rev-vdW-DF2 on r2SCAN+rVV10 geometries predicts that one triplet O2 molecule in amorphous SiBCN containing 8 atomic percent hydrogen (modeled as Si28B24N54C8H10) (at one cell's bottleneck, in a ring of 2 Si, 5 B, 2 C and 5 N atoms, centred 1.31 Å from the nearest atom of the undisturbed glass, closest contact O to H 1.96 Å) (remark: not checked against measurements; the glass is a bond-switching model; the search can miss sites where the gas takes an electron or reacts; for the intact gas, which may also react with the glass) has a permeation barrier (highest point on the lowest-barrier path through the glass, relative to the free gas) of 1.44 eV and a diffusion barrier (highest point on the lowest-barrier path through the glass, relative to the lowest-energy site) of 1.78 eV.
rev-vdW-DF2 on r2SCAN+rVV10 geometries gives one NH3 molecule in vitreous SiO2 (at one cell's bottleneck, in a ring of 9 Si and 9 O atoms, centred 2.17 Å from the nearest atom of the undisturbed glass, closest contact H to O 2.05 Å) (remark: not checked against measurements; a learned potential made the glass) a permeation barrier (highest point on the lowest-barrier path through the glass, relative to the free gas) of 0.23 eV and a diffusion barrier (highest point on the lowest-barrier path through the glass, relative to the lowest-energy site) of 0.76 eV.
rev-vdW-DF2 on r2SCAN+rVV10 geometries predicts that one NH3 molecule in hybrid organosilica glass (SiCOH) with CH2 substituted for one in four bridging oxygens (simulation cell Si32C16O48H32) (remark: not checked against measurements; the glass is a bond-switching model; in some cells a lower path may be missing, or the top is approximate, as no saddle converged, or what the saddle joins is unconfirmed) has a median activation energy of permeability for 5 model cells (peak of the lowest-barrier path across the glass, gas-phase reference) of 0.45 eV and a diffusion energy barrier ΔE_diff (top of the easiest pathway through the glass, with the lowest-energy site as zero), median value for 5 cells of 0.91 eV.
PBE0-D3(BJ) on r2SCAN+rVV10 geometries predicts that one HF molecule in FSG (SiOF) with 7 at.% F (modeled as Si36F8O68) (at one cell's bottleneck, centred 2.65 Å from the nearest atom of the undisturbed glass, closest contact H to O 2.19 Å) (remark: not checked against measurements; the glass is a bond-switching model; the gas only turns or shifts at the saddle) has a permeation barrier (highest point on the lowest-barrier path through the glass, relative to the free gas) of -0.10 eV and a diffusion barrier (highest point on the lowest-barrier path through the glass, relative to the lowest-energy site) of 0.26 eV.
r2SCAN+rVV10 predicts that one HF molecule in amorphous SiOCN with 11% H (modelled as Si40O40N18C10H14) (at one cell's bottleneck, in a ring of 7 Si, 2 N and 5 O atoms, centred 1.57 Å from the nearest atom of the undisturbed glass, closest contact H to O 1.43 Å) (remark: not checked against measurements; the glass is a bond-switching model; for the intact gas, which may also react with the glass) has a permeation barrier (highest point on the lowest-barrier path through the glass, relative to the free gas) of 0.81 eV, a diffusion barrier (highest point on the lowest-barrier path through the glass, relative to the lowest-energy site) of 1.45 eV and a zero-point energy (ZPE) correction to the energy barrier for permeation of 0.09 eV.
PBE0-D3(BJ) on r2SCAN+rVV10 geometries predicts that one Kr atom in amorphous organosilicate dielectric (SiCOH) averaging 0.67 methyl groups per silicon atom (simulated as Si27C18O45H54) (at one cell's bottleneck, centred 1.78 Å from the nearest atom of the undisturbed glass, closest contact Kr to H 2.72 Å) (remark: not checked against measurements; the glass is a bond-switching model; one of the path's saddles is unconfirmed, so the barrier may be too low) has a permeation barrier (highest point on the lowest-barrier path through the glass, relative to the free gas) of 0.27 eV and a diffusion barrier (highest point on the lowest-barrier path through the glass, relative to the lowest-energy site) of 0.52 eV.
PBE0-D3(BJ) on r2SCAN+rVV10 geometries predicts that one H2O molecule in vitreous TiO2 (at one cell's bottleneck, in a ring of 5 Ti and 5 O atoms, centred 1.4 Å from the nearest atom of the undisturbed glass, closest contact H to O 1.41 Å) (remark: not checked against measurements; a learned potential made the glass; bonds of the glass change; for the intact gas, which may also react with the glass) has a permeation barrier (highest point on the lowest-barrier path through the glass, relative to the free gas) of 1.04 eV and a diffusion barrier (highest point on the lowest-barrier path through the glass, relative to the lowest-energy site) of 1.73 eV.
rev-vdW-DF2 on r2SCAN+rVV10 geometries gives one CH4 molecule in Si44N62H26 model of a-SiN:H with 20% hydrogen content (at one cell's bottleneck, in a ring of 9 Si and 9 N atoms, centred 1.72 Å from the nearest atom of the undisturbed glass, closest contact H to H 1.74 Å) (remark: not checked against measurements; the glass is a bond-switching model) a permeation barrier (highest point on the lowest-barrier path through the glass, relative to the free gas) of 1.92 eV and a diffusion barrier (highest point on the lowest-barrier path through the glass, relative to the lowest-energy site) of 2.33 eV.
r2SCAN on r2SCAN+rVV10 geometries predicts that one HF molecule in amorphous sp²-bonded BN (at one cell's bottleneck, centred 1.84 Å from the nearest atom of the undisturbed glass, closest contact H to N 1.88 Å) (remark: not checked against measurements; the glass is a bond-switching model; for the intact gas, which may also react with the glass; the gas reacts beyond the saddle) has a permeation barrier (highest point on the lowest-barrier path through the glass, relative to the free gas) of 2.47 eV and a diffusion barrier (highest point on the lowest-barrier path through the glass, relative to the lowest-energy site) of 2.91 eV.
r2SCAN on r2SCAN+rVV10 geometries gives one NH3 molecule in hydrogenated amorphous silicon carbonitride (SiCN:H) with 39% H (modelled as Si36N22C28H54) (at one cell's bottleneck, centred 1.84 Å from the nearest atom of the undisturbed glass, closest contact H to H 1.97 Å) (remark: not checked against measurements; the glass is a bond-switching model) a permeation barrier (highest point on the lowest-barrier path through the glass, relative to the free gas) of 0.19 eV and a diffusion barrier (highest point on the lowest-barrier path through the glass, relative to the lowest-energy site) of 0.45 eV.
rev-vdW-DF2 on r2SCAN+rVV10 geometries predicts that one triplet O2 molecule in hydrogenated amorphous carbon (a-C:H) with 36% H (modelled as C96H54) (at one cell's bottleneck, in a ring of 17 C atoms, centred 1.63 Å from the nearest atom of the undisturbed glass, closest contact O to H 1.96 Å) (remark: not checked against measurements; the glass is a bond-switching model; the search can miss sites where the gas takes an electron or reacts; a lower path may be missing) has a permeation barrier (highest point on the lowest-barrier path through the glass, relative to the free gas) of 1.33 eV and a diffusion barrier (highest point on the lowest-barrier path through the glass, relative to the lowest-energy site) of 1.56 eV.
rev-vdW-DF2 on r2SCAN+rVV10 geometries gives one CO molecule in vitreous Si4O5N2 (at one cell's bottleneck, in a ring of 7 Si, 3 N and 4 O atoms, centred 2.12 Å from the nearest atom of the undisturbed glass, closest contact C to O 2.42 Å) (remark: not checked against measurements; a learned potential made the glass; for the intact gas, which may also react with the glass) a permeation barrier (highest point on the lowest-barrier path through the glass, relative to the free gas) of 2.06 eV and a diffusion barrier (highest point on the lowest-barrier path through the glass, relative to the lowest-energy site) of 2.11 eV.
r2SCAN+rVV10 predicts that one Ne atom in vitreous Al2O3 (at one cell's bottleneck, in a ring of 5 Al and 5 O atoms, centred 1.81 Å from the nearest atom of the undisturbed glass, closest contact Ne to O 2.13 Å) (remark: not checked against measurements; a learned potential made the glass; bonds of the glass change) has a permeation barrier (highest point on the lowest-barrier path through the glass, relative to the free gas) of 2.68 eV, a diffusion barrier (highest point on the lowest-barrier path through the glass, relative to the lowest-energy site) of 2.30 eV and a zero-point energy (ZPE) correction to the energy barrier for permeation of 0.05 eV.
rev-vdW-DF2 on r2SCAN+rVV10 geometries predicts that one CO molecule in amorphous SiO2 containing one OH for every six silicon atoms (simulated as Si36O75H6) (at one cell's bottleneck, centred 2.33 Å from the nearest atom of the undisturbed glass, closest contact C to O 2.58 Å) (remark: not checked against measurements; the glass is a bond-switching model; what the saddle joins is unconfirmed) has a permeation barrier (highest point on the lowest-barrier path through the glass, relative to the free gas) of 0.45 eV and a diffusion barrier (highest point on the lowest-barrier path through the glass, relative to the lowest-energy site) of 0.74 eV.
r2SCAN on r2SCAN+rVV10 geometries predicts that one Ne atom in amorphous SiOC (9 at.% C, no H, modeled as Si42C10O64) (at one cell's bottleneck, in a ring of 6 Si, 1 C and 5 O atoms, centred 1.73 Å from the nearest atom of the undisturbed glass, closest contact Ne to O 2.27 Å) (remark: not checked against measurements; the glass is a bond-switching model) has a permeation barrier (highest point on the lowest-barrier path through the glass, relative to the free gas) of 1.23 eV and a diffusion barrier (highest point on the lowest-barrier path through the glass, relative to the lowest-energy site) of 1.29 eV.
r2SCAN+rVV10 gives one Ne atom in organosilica glass (SiCOH) with equimolar CH3 and Si (model composition Si22C22O33H66) (at one cell's bottleneck, centred 1.57 Å from the nearest atom of the undisturbed glass, closest contact Ne to H 2.44 Å) (remark: not checked against measurements; the glass is a bond-switching model; what the saddle joins is unconfirmed; the barrier is only a lower bound for its path; one of the path's saddles is unconfirmed, so the barrier may be too low) a permeation barrier (highest point on the lowest-barrier path through the glass, relative to the free gas) of 0.13 eV, a diffusion barrier (highest point on the lowest-barrier path through the glass, relative to the lowest-energy site) of 0.26 eV and a zero-point energy (ZPE) correction to the energy barrier for permeation of 0.01 eV.
rev-vdW-DF2 on r2SCAN+rVV10 geometries predicts that one H2 molecule in amorphous SiO_x (x = 1.75) in a supercell of composition Si40O70 (at one cell's bottleneck, in a ring of 10 Si and 9 O atoms, centred 2.15 Å from the nearest atom of the undisturbed glass, closest contact H to O 2.30 Å) (remark: not checked against measurements; the glass is a bond-switching model) has a permeation barrier (highest point on the lowest-barrier path through the glass, relative to the free gas) of 0.45 eV and a diffusion barrier (highest point on the lowest-barrier path through the glass, relative to the lowest-energy site) of 0.60 eV.
r2SCAN on r2SCAN+rVV10 geometries gives one N2 molecule in vitreous Al2SiO5 (at one cell's bottleneck, in a ring of 3 Al, 3 Si and 6 O atoms, centred 1.59 Å from the nearest atom of the undisturbed glass, closest contact N to O 2.37 Å) (remark: not checked against measurements; a learned potential made the glass; bonds of the glass change) a permeation barrier (highest point on the lowest-barrier path through the glass, relative to the free gas) of 2.77 eV and a diffusion barrier (highest point on the lowest-barrier path through the glass, relative to the lowest-energy site) of 2.86 eV.
rev-vdW-DF2 on r2SCAN+rVV10 geometries gives one H2O molecule in low-k organosilicate glass (SiCOH) with a 1:3 CH3:Si ratio (Si30C10O55H30 supercell) (at one cell's bottleneck, in a ring of 10 Si and 10 O atoms, centred 2.58 Å from the nearest atom of the undisturbed glass, closest contact H to O 1.86 Å) (remark: not checked against measurements; the glass is a bond-switching model) a permeation barrier (highest point on the lowest-barrier path through the glass, relative to the free gas) of 0.07 eV and a diffusion barrier (highest point on the lowest-barrier path through the glass, relative to the lowest-energy site) of 0.57 eV.
r2SCAN on r2SCAN+rVV10 geometries predicts that one H2 molecule in vitreous InGaZnO4 (at one cell's bottleneck, in a ring of 1 Ga, 1 In, 2 Zn and 4 O atoms, centred 2 Å from the nearest atom of the undisturbed glass, closest contact H to Zn 1.97 Å) (remark: not checked against measurements; a learned potential made the glass; bonds of the glass change; for the intact gas, which may also react with the glass) has a permeation barrier (highest point on the lowest-barrier path through the glass, relative to the free gas) of 1.72 eV and a diffusion barrier (highest point on the lowest-barrier path through the glass, relative to the lowest-energy site) of 1.35 eV.
r2SCAN+rVV10 predicts that one Kr atom in amorphous HfSiO4 (at one cell's bottleneck, in a ring of 1 Hf, 5 Si and 6 O atoms, centred 1.86 Å from the nearest atom of the undisturbed glass, closest contact Kr to O 2.58 Å) (remark: not checked against measurements; a learned potential made the glass) has a permeation barrier (highest point on the lowest-barrier path through the glass, relative to the free gas) of 2.96 eV, a diffusion barrier (highest point on the lowest-barrier path through the glass, relative to the lowest-energy site) of 2.83 eV and a zero-point energy (ZPE) correction to the energy barrier for permeation of 0.02 eV.
PBE0-D3(BJ) on r2SCAN+rVV10 geometries gives one N2 molecule in phosphosilicate glass (PSG) with P:Si = 1:8 (Si32P4O74 model) (at one cell's bottleneck, in a ring of 6 Si, 1 P and 7 O atoms, centred 1.99 Å from the nearest atom of the undisturbed glass, closest contact N to O 2.55 Å) (remark: not checked against measurements; the glass is a bond-switching model) a permeation barrier (highest point on the lowest-barrier path through the glass, relative to the free gas) of 1.27 eV and a diffusion barrier (highest point on the lowest-barrier path through the glass, relative to the lowest-energy site) of 1.53 eV.
r2SCAN+rVV10 gives one He atom in vitreous Si2N2O (remark: not checked against measurements; a learned potential made the glass) a median activation energy of permeability for 5 model cells (peak of the lowest-barrier path across the glass, gas-phase reference) of 0.93 eV, a ZPE-corrected Ea for permeation (energy maximum on the lowest-barrier route through the amorphous solid, relative to the free gaseous permeant, median of 5 cells) of 1.00 eV, a diffusion energy barrier ΔE_diff (top of the easiest pathway through the glass, with the lowest-energy site as zero), median value for 5 cells of 0.87 eV and a migration energy Em including zero-point energy (highest point of the easiest path across the glass, relative to the most stable site, 5-cell median) of 0.91 eV.
r2SCAN on r2SCAN+rVV10 geometries gives one Ar atom in vitreous Ta2O5 (at one cell's bottleneck, in a ring of 5 Ta and 5 O atoms, centred 0.56 Å from the nearest atom of the undisturbed glass, closest contact Ar to O 2.55 Å) (remark: not checked against measurements; a learned potential made the glass; bonds of the glass change) a permeation barrier (highest point on the lowest-barrier path through the glass, relative to the free gas) of 3.27 eV and a diffusion barrier (highest point on the lowest-barrier path through the glass, relative to the lowest-energy site) of 2.73 eV.
rev-vdW-DF2 on r2SCAN+rVV10 geometries gives one He atom in vitreous HfO2 (at one cell's bottleneck, in a ring of 4 Hf and 4 O atoms, centred 1.2 Å from the nearest atom of the undisturbed glass, closest contact He to Hf 2.06 Å) (remark: not checked against measurements; a learned potential made the glass; bonds of the glass change) a permeation barrier (highest point on the lowest-barrier path through the glass, relative to the free gas) of 2.14 eV and a diffusion barrier (highest point on the lowest-barrier path through the glass, relative to the lowest-energy site) of 1.90 eV.
PBE0-D3(BJ) on r2SCAN+rVV10 geometries predicts that one H2 molecule in B-doped silica glass with B/Si = 4/15 (simulated as Si30B8O72) (at one cell's bottleneck, in a ring of 6 Si, 2 B and 8 O atoms, centred 2.05 Å from the nearest atom of the undisturbed glass, closest contact H to O 2.11 Å) (remark: not checked against measurements; the glass is a bond-switching model) has a permeation barrier (highest point on the lowest-barrier path through the glass, relative to the free gas) of 0.38 eV and a diffusion barrier (highest point on the lowest-barrier path through the glass, relative to the lowest-energy site) of 0.52 eV.
r2SCAN on r2SCAN+rVV10 geometries gives one H2 molecule in vitreous TiSi2O6 (at one cell's bottleneck, in a ring of 3 Ti, 3 Si and 6 O atoms, centred 2.16 Å from the nearest atom of the undisturbed glass, closest contact H to O 2.19 Å) (remark: not checked against measurements; a learned potential made the glass) a permeation barrier (highest point on the lowest-barrier path through the glass, relative to the free gas) of 0.52 eV and a diffusion barrier (highest point on the lowest-barrier path through the glass, relative to the lowest-energy site) of 0.57 eV.